formula  space group  system  method  result
CoGeSi  F-43m  -  r²SCAN  compression modulus 159 GPa
hexagonal Ca2PtGe3  P6/mmm, #191  spin-orbit: if heavy  the Boltzmann equation for a metal (on r²SCAN's electron-phonon coupling, with PBEsol's spin-orbit correction)  intrinsic (phonon-limited) resistivity ρ at 300 K 41.92 μΩ·cm; phonon-limited resistivity at 300 K along the most conductive direction (r2SCAN, with any spin-orbit correction) 32.68 μΩ·cm; maximum-to-minimum directional resistivity ratio from r2SCAN with any spin-orbit coupling correction 1.49; electron mean free path λ at 300 K (r2SCAN, with any SOC correction) 9.6 nm; electron Drude lifetime τ_D at T = 300 K from r2SCAN, with spin–orbit correction if any 13.3 fs; r2SCAN square-wire resistivity ρ (w = 8 nm, T = 300 K, any SOC correction included) 47.1 μΩ·cm
tetragonal Cd4BeTe5  I-4, #82  -  HSE06  calculated bandgap 1.98 eV
rhombohedral Li2Nb4O11  R-3c, #167  -  r²SCANh  calculated bandgap 3.95 eV